Ge(111) capped by a monolayer of Cl, one on each topmost Ge, etch step (*Ge)3GeCl + Cl(g) → (*Ge)2GeCl2 + *Ge• (Cl• breaking the Ge-Ge back bond), cell area 1.25 nm²
functional: RPBE//r2SCAN+rVV10
remark: not checked against measurements; its electronic state is in doubt; other bonds change too; without the halogen atom's spin-orbit coupling
reaction energy with the separated reactants as the zero of energy: -0.50 eV

β-Ga2O3 (C2/m) with Sb on 2.5% of the Ga sites (9.5×10²⁰ cm⁻³), periodic array of neutral dopants, site beside 6 O, at the undoped r2SCAN lattice, site symmetry m
functional: r²SCAN
remark: not checked against measurements
⟨d_NN⟩ around Sb: 2.219 angstrom
length of the shortest bond to antimony: 2.170 angstrom
length of the longest bond between antimony and its nearest neighbours: 2.290 angstrom
off-centre displacement of antimony: 0.14 angstrom
average first-shell distance around the replaced atom in the undoped lattice: 1.998 angstrom
mean lattice strain Δa/a on cell relaxation: 0.455 %